First-principles data

| Crystal | Symmetry | Case | Functional | Remark | Result |
|---|---|---|---|---|---|
| CuGaBr4 | I-4 | neutral Ga-on-Cu antisite defect (GaCu), supercell size: 30 atoms, reference: pure elements | GGA-PBEsol | - | E_form 0.1 eV |
| Cr2As | P4/nmm | - | MS0 | doubtful | calculated bandgap 0.0 eV |
| luzonite (Cu3AsS4) | - | Li atom occupying an As lattice site (LiAs), 1 out of 4 | HSE | doubtful: it includes the strain energy of another functional's geometry | substitutional energy 1.6 eV |
| HfTa4VC4 | P2/m | neutral C interstitial (C_i), supercell size: 30 atoms, reference: pure elements | DFT-LDA | doubtful: it includes the strain energy of another functional's geometry | E_form -0.3 eV |